Computed values

| compound | symmetry | functional | result |
|---|---|---|---|
| orthorhombic Y4AsSe3 | Cmmm | r2SCAN | ε2^inter(0.5 eV) 59; ε2^inter(0.75 eV) 16; ε2^inter(1 eV) 5.5; ε2^inter(1.25 eV) 2.8; ε2^inter(1.5 eV) 2.0; ε2^inter(2 eV) 1.4 |
| rhombohedral CaAu2Zn2Ga2 | R-3m | r2SCAN | ε2^inter(0.5 eV) 68; ε2^inter(0.75 eV) 57; ε2^inter(1 eV) 50; ε2^inter(1.25 eV) 21; ε2^inter(1.5 eV) 13; ε2^inter(2 eV) 9.9 |
| FeNi2ZnN | P4/mmm | r2SCAN | ε2^inter(3 eV) 11; ε2^inter(5 eV) 13 |
| hexagonal YThAl6 | P-6m2 | r2SCAN | ε2^inter(3 eV) 15; ε2^inter(5 eV) 8.7 |